DFT results

DFT (PBE) gives barium copper selenide (BaCu₂Se₂) (space group I4/mmm) ((001) in-plane biaxial strain of -1.5%) an electron effective mass of 0.19 mₑ. DFT-LDA predicts that ordered Ga₀.₅Al₀.₅N (space group Pmc2₁) has an electron effective mass of 0.26 mₑ. DFT (PBEsol) predicts that InAl2As2Sb (space group I-4m2) (on the lattice of InAl2P2Sb) has an electron effective mass of 0.15 mₑ. DFT (PBE) gives HfSiC₂ (space group P3m1) (uniaxial [11̄00] strain of +2%) an electron effective mass of 0.35 mₑ. DFT (PBEsol) gives Cd3S2Se (space group I-4m2) an electron effective mass of 0.09 mₑ. DFT (PBEsol) gives CaCN2 (space group R-3m) (at 4 GPa) (remark: doubtful) an electron effective mass of 0.60 mₑ. DFT (PBEsol) gives Cu2O (space group Pn-3m) (at 4 GPa) an electron effective mass of 0.95 mₑ. When Cu2O (cuprite, Pn-3m) at ambient pressure is measured, the electron mass is 0.99 m_e (polaron mass, uncorrected). DFT (PBE) predicts that zinc-blende BeSe (space group F-43m) has an electron effective mass of 0.35 mₑ. AM05 gives zinc-blende GaP (space group F-43m) (-0.8% biaxial strain in the (001) plane) an electron effective mass of 0.30 mₑ. Measurements on GaP (F-43m) find an electron mass of 0.25 m_e (n-type, cyclotron mass, B along [100], pulsed-field cyclotron resonance). DFT (PBEsol) gives cubic InP (space group F4̄3m) ((001) in-plane biaxial strain of -1.5%) an electron effective mass of 0.05 mₑ. In experiments on unstrained InP (zincblende, F-43m), the electron mass is 0.077 m_e (300 K). DFT (PBEsol) predicts that zincblende Si₀.₅Ge₀.₅ ((001) biaxial strain, ε_∥ = +1%, ε_⊥ = 0) has an electron effective mass of 0.28 mₑ. DFT (PBE) predicts that antifluorite Li₂S (space group Fm3̄m) has an electron effective mass of 0.40 mₑ. optB88-vdW predicts that BN (space group P-6m2) (-3% biaxial strain in the (0001) plane) has an electron effective mass of 0.76 mₑ. revPBE+D3(BJ) predicts that zinc oxide (ZnO) (space group F4̄3m) has an electron effective mass of 0.14 mₑ. Experimentally, ZnO (phase not stated) has an electron mass of 0.27 m_e (4 K). WC gives rock-salt BaTe (space group Fm-3m) (+0.75% uniaxial strain along [110]) (remark: doubtful) an electron effective mass of 0.36 mₑ. DFT (PBEsol) gives ceria (CeO₂) (remark: doubtful) an electron effective mass of 3.15 mₑ. optB88-vdW predicts that CsLi3F4 (space group Pm-3m) has an electron effective mass of 0.62 mₑ. revTPSS gives B1 NaCl an electron effective mass of 0.40 mₑ. DFT (PBEsol) predicts that Al₂GaP₂As (space group I4̄m2) (remark: doubtful) has an electron effective mass of 0.33 mₑ. DFT (PBE) gives InAlP2 (space group P-4m2) (+2.4% biaxial strain in the (100) plane, other dimensions held) an electron effective mass of 0.13 mₑ. r2SCAN meta-GGA predicts that yttrium scandium nitride (YScN₂) (space group P3m1) has an electron effective mass of 0.67 mₑ. DFT (PBEsol) predicts that zinc-blende CdTe (space group F-43m) has an electron effective mass of 0.05 mₑ. In experiments on it, the electron mass is 0.095 m_e. GLLB-SC gives hexagonal ZnTe (space group P6₃mc) an electron effective mass of 0.11 mₑ. Measurements on ZnTe (cubic (Td), F-43m) find an electron mass of 0.12 m_e (single crystal). mBJ predicts that yttrium gallium nitride (YGaN₂) (space group P3m1) ((112̄0) biaxial strain, ε_∥ = -2.25%, ε_⊥ = 0) has an electron effective mass of 0.24 mₑ. r2SCAN meta-GGA predicts that potassium sodium rhodium fluoride (K₂NaRhF₆) (space group Fm3̄m) has an electron effective mass of 2.03 mₑ. DFT (PBEsol) gives Ca3NSb (space group Pm-3m) an electron effective mass of 0.14 mₑ. PBEsol+D3(BJ) gives B2SbP (space group P-4m2) an electron effective mass of 0.30 mₑ. DFT-LDA predicts that NaN3 (space group R-3m) (+2% uniaxial strain along [0001]) has an electron effective mass of 1.36 mₑ. GFN1-xTB (tight binding) gives beta-SiC ((001) in-plane biaxial strain of +0.5%) (remark: doubtful: the result may have an error that comes from the set-up or the analysis) an electron effective mass of 0.43 mₑ. As measured, unstrained SiC (zincblende, F-43m) has an electron mass of 0.31 m_e. DFT-LDA gives wurtzite BP ((112̄0) in-plane biaxial strain of +1.6%) an electron effective mass of 0.34 mₑ. In the lab, unstrained BP (zincblende, F-43m) shows an electron mass of 0.67 m_e (300 K). optB88-vdW gives ordered LiAl₀.₅Ga₀.₅Te₂ (space group I4̄) an electron effective mass of 0.40 mₑ. r2SCAN meta-GGA gives zinc-blende AlAs (space group F-43m) (+1% uniaxial strain along [001]) an electron effective mass of 0.32 mₑ. In experiments on unstrained AlAs (zincblende, F-43m), the electron mass is 0.35 m_e (X minimum).